Task: estimate the GGA-PBEsol result for an isolated sheet of Nb2CO2.
Answer: E_vac − E_F 5.72 eV

Task: estimate the GGA-PBE result for BaNaP6 [Cm] ([001], [010] shear strain component = +2.25%).
Answer: mean density of states in a window of roughly ±0.2 eV centred on E_F 0.189 states/eV per atom, strain energy E_s 0.389 meV/atom and shear stress component 0.224 GPa

Task: estimate the r2SCAN+rVV10 result for CdSnSi2O7 [C2].
Answer: electron effective mass m* 0.37 m₀

Task: estimate the LDA result for Ca [Im-3m].
Answer: mean density of states in a window of roughly ±0.2 eV centred on E_F 1.516 states/eV per atom and (ρλ)_avg over directions 21.13 10⁻¹⁶ Ω m²

Task: estimate the MACE-MPA-0 (machine-learned potential) result for LaAgTi2O6 [P4/mmm] (remark: without LO-TO splitting).
Answer: highest phonon wavenumber at q = 0 (without LO–TO splitting) 731 cm^-1

Task: estimate the SevenNet-0 (machine-learned potential) result for InGa3N4 [Amm2].
Answer: ΔE_f -0.31 eV per atom

Task: estimate the SevenNet-l3i5 (machine-learned potential) result for GaInO3 [R3c].
Answer: ΔE_f -1.67 eV per atom

Q: What does LDA give for CdSnI4 [C2/m]?
A: The volume is 36.3 Å³ per atom.